First-principles data

1. Si(100)-(2×1) with the dangling bond of each dimer atom saturated by H, band of the wag of CH2 bonded to C and N (mixed with the umbrella of CH3 bonded to C; 3 modes per cell) at the reacting site after the step Si-H* + Hf(NEtMe)4 → Si-Hf(NEtMe)3* + HNEtMe, cell area 1.2 nm²: r2SCAN+rVV10 (remark: not checked against measurements; this method's intensities are noisy on Si and Ge, and weak ones by twofold or more; the product may have lower forms) infrared intensity (per cell, field normal to the surface) 2.6 km/mol
2. wurtzite GaN with Mg on 4.17% of the cation sites and Hf on 4.17% of the cation sites, stress-free, one quasi-random Ga44Mg2Hf2N48 cell: DFT (r2SCAN) (remark: not checked against measurements) lattice constant a 3.208 Å, lattice constant c 5.199 Å
3. bare Ru(0001) surface, reaction Ru(tmm)(CO)3 → C7H5O3Ru* + H* (by C-H scission; Ru(tmm)(CO)3 = tricarbonyl(trimethylenemethane)ruthenium) at a full inhibitor layer of 1,2,4-triazole (bound by triazole → C2H3N3*; 3.8 per nm²), 1.57 nm² surface unit cell, gas-phase pressure of 10 Pa: transition-state theory on rev-vdW-DF2//r2SCAN+rVV10 (remark: not checked against measurements; assumes that the H is carried off; with estimated vibrations) log10 of the net rate per site in s⁻¹, ignoring competing reactions (150 °C) -8.7, log10 of the net rate per site in s⁻¹, ignoring competing reactions (250 °C) -7.3, log10 of the net rate per site in s⁻¹, ignoring competing reactions (350 °C) -6.3
4. Cr(acac)3 adsorbed on hydroxylated α-Al₂O₃(0001), with 15.3 bridging OH per nm², adsorbed without dissociation, 0.73/nm²: r2SCAN+rVV10 net Bader charge on the adsorbate 0.01 e, vacuum level shift on adsorption -0.45 eV, magnitude of the adsorbate's Hirshfeld spin moment 3.01 μB
5. HCl adsorbed on Ni-terminated δ-Ni2Si(100) (axes b < a < c): detailed balance with unit sticking on r2SCAN+rVV10//rev-vdW-DF2 (remark: the same calculation in rev-vdW-DF2 missed its lab check on binding energies; some starts fell apart, so it may be short-lived) log10 of the desorption rate constant in s⁻¹ (200 °C) 8.3, log10 of the desorption rate constant in s⁻¹ (300 °C) 9.2, log10 of the desorption rate constant in s⁻¹ (400 °C) 9.9
6. Cu3Al in Pmmn, with the a axis shorter than b: DFT (PBEsol) (remark: not checked against measurements) ballistic conductance per area (across the (111) plane) 0.996 ×10¹⁵ S/m², ballistic conductance per area (mean over all planes) 0.987 ×10¹⁵ S/m²
7. gaseous VO(OiPr)2, name: diisopropoxooxovanadium: r2SCAN-D4//ωB97X-D3(BJ) (remark: not checked against measurements) vertical ionization energy 7.70 eV, adiabatic ionization energy 7.45 eV, vertical electron affinity 0.55 eV, adiabatic electron affinity 0.96 eV, anion vertical detachment energy 1.41 eV
8. gas-phase ligand exchange SiH3N(CH3)2 + Al(CH3)3 → SiH3CH3 + Al(N(CH3)2)(CH3)2: ωB97M-V//ωB97X-D3(BJ) (remark: not checked against measurements) activation enthalpy at 298 K (from separated reactants, singlet path) 4.0 kJ/mol
9. SiH₂I(ads) → SiHI(ads) + H(ads) on the Cu(111) surface: harmonic transition-state theory on r2SCAN+rVV10//rev-vdW-DF2 (remark: the same calculation in rev-vdW-DF2 missed its lab check on barriers) log10 of the forward rate constant in s⁻¹ (200 °C) 5.4, log10 of the forward rate constant in s⁻¹ (300 °C) 6.6, log10 of the forward rate constant in s⁻¹ (400 °C) 7.4, log10 of the backward rate constant in s⁻¹ (300 °C, per site at unit coverages) 8.2
10. a free-standing (100) film of 4 cation layers cut from rutile (P42/mnm) SnO2, bare: one-shot HSE06 on r2SCAN+rVV10 orbitals and geometries (remark: not checked against measurements) surface energy (mean of both faces) 1.34 J/m², energy relative to the bulk rutile (P42/mnm) phase 637.1 meV per cation
11. the gas-phase dissociation WH6⁺ (rearranged) → WH5 + H⁺: ωB97M-V//ωB97X-D3(BJ) (remark: not checked against measurements) dissociation energy at 0 K 7.54 eV
12. AlSb (aluminium antimonide) in F4̄3m, La dopant on an Al site, each chemical potential set to the energy per atom of the pure element: rev-vdW-DF2 with HSE06 band edges (remark: not checked against measurements) formation energy with Fermi level in mid gap 0.23 eV, most stable charge with Fermi level in mid gap 0.00 e